Simulation summary

At the RPBE//rev-vdW-DF2 level, the reaction Mo(CO)6* → Mo(CO)5* + CO* on Si-terminated tetragonal MoSi2(112) precovered with 2.4 Cl per nm² (surface cell area 1.65 nm²) (remark: this method puts whole depositions too far uphill) shows a Δ_rE for separately adsorbed species of 0.10 eV.

At the RPBE//rev-vdW-DF2 level, the reaction Mo(CH3)F5* + H* → MoF5* + CH4* on Mo(321) (remark: this method puts whole depositions too far uphill) shows a Δ_rE for separately adsorbed species of -1.06 eV.

According to r2SCAN+rVV10, the reaction O-H* + MoO2Cl2 → O-MoO2Cl* + HCl at a full inhibitor layer of CF3C2H4SH (bound by CF3C2H4SH + OH* → C3H4SF3* + H2O; 2.7 per nm²) on OH-terminated amorphous Al2O3 (7.2 OH nm⁻²) (1.11 nm² supercell) (remark: not checked against measurements; one patch of a glass that a learned potential made; the separated products may be too high; the slab has a lower form) has a reaction energy between isolated reactants and isolated products of -0.41 eV.

According to r2SCAN+rVV10//rev-vdW-DF2, the reaction Ru(acac)* + H* → Ru* + Hacac* on Ru(10-15) (Hacac: acetylacetone (enol), acac: acetylacetonate) (remark: this method puts whole depositions too far uphill) has a Δ_rE for separately adsorbed species of 0.60 eV.

According to rev-vdW-DF2//r2SCAN+rVV10, the reaction [S]* + HfCp2Cl2 → Cl* + [S]Hf(C5H5)2Cl* (HfCp2Cl2 = dichlorobis(cyclopentadienyl)hafnium) at a full inhibitor layer of butanethiol (bound by BuSH → C4H9* + S* + ½ H2; 2.7 per nm²) on bare W(110) (1.48 nm² cell) (remark: not checked against measurements; the separated products may be too high) has a reaction energy between isolated reactants and isolated products of 3.84 eV.

At the rev-vdW-DF2 level, the formation of cyclo[CH2CH2CHCHCH]* and H* from cyclo[CH2CH2CH2CHCH]* on the Si termination of PtSi(011) (lattice constants b < a < c) (remark: not checked against measurements) shows a Δ_rE for separately adsorbed species of -0.07 eV.

According to HSE06-D3(BJ)//r2SCAN+rVV10, the reaction GeH3* → GeH2* + H* (decomposition of an adsorbed fragment; the group's H moves to a surface Ge atom that is bonded to its site, and its Ge atom bonds to a surface Ge atom that is bonded to its site) at neighbouring atoms of two dimers in one row (Ge-GeH3 and Ge-H) on clean Ge(001)-(2×1) apart from the reaction site (2.56 nm² surface cell) (remark: not checked against measurements; a state with two lone dangling bonds may have a lower, spin-polarized form) has an energy change of the reaction of -0.04 eV.

At the rev-vdW-DF2 level, Al(C5H5)(N(CH3)2)2* decomposition to Al(N(CH3)2)2* and C5H5* on the Al/Ni-terminated NiAl(110) slab (remark: this method puts whole depositions too far uphill) shows a Δ_rE for separately adsorbed species of -0.05 eV.